According to r²SCAN, the scandium hafnium nitride ScHf5N5 [#12] has a C46 of -0.6 GPa.

At the r²SCAN level, the silver palladium fluoride Ag3PdF6 [#14] shows a C46 of -1.7 GPa.

At the r²SCAN+rVV10 level, BCa2N [#12] shows a C44 of 25.7 GPa, a C55 of 20.8 GPa, a C66 of 13.9 GPa, a C15 of -5.0 GPa, a C25 of 0.8 GPa and a C35 of 5.3 GPa.

At the r²SCAN+rVV10 level, C28H16Cu2F8N2O10 [P-1] shows a C24 of -2.4 GPa, a C25 of 8.8 GPa, a C26 of -1.6 GPa, a C34 of -9.6 GPa, a C35 of 3.1 GPa and a C36 of -2.1 GPa.

According to r²SCAN, InO6SbSr2 [#12] has a C44 of 45.7 GPa, a C55 of 80.1 GPa, a C66 of 42.8 GPa, a C15 of -4.1 GPa, a C25 of -5.6 GPa and a C35 of -13.1 GPa.

At the r²SCAN level, Ag2SeO3 [P21/c] shows a C46 of 1.6 GPa.

At the r²SCAN+rVV10 level, BaSrMgAsP [Cmc21] shows a C11 of 95.6 GPa, a C12 of 31.3 GPa, a C13 of 24.2 GPa, a C22 of 79.0 GPa, a C23 of 30.6 GPa and a C33 of 53.6 GPa.

At the r²SCAN level, TaWMo4 intermetallic [#65] shows a C44 of 106 GPa, a C55 of 155 GPa and a C66 of 105 GPa.

At the r²SCAN+rVV10 level, the yttrium palladium telluride Y3PdTe2 [#12] shows a C46 of 12.9 GPa.

At the r²SCAN+rVV10 level, C14H12Co3N2O12 [#2] shows a C45 of 3.5 GPa, a C46 of -2.7 GPa and a C56 of -5.6 GPa.

At the r²SCAN level, Ca2Mg3Ag2 [C2/m] shows a C11 of 56.9 GPa, a C12 of 32.5 GPa, a C13 of 22.3 GPa, a C22 of 63.5 GPa, a C23 of 36.2 GPa and a C33 of 68.4 GPa.

At the r²SCAN level, AgGa5Al2 intermetallic [#1] shows a C44 of 24.1 GPa, a C55 of 25.6 GPa, a C66 of 18.4 GPa, a C14 of -4.8 GPa, a C15 of 0.8 GPa and a C16 of 7.1 GPa.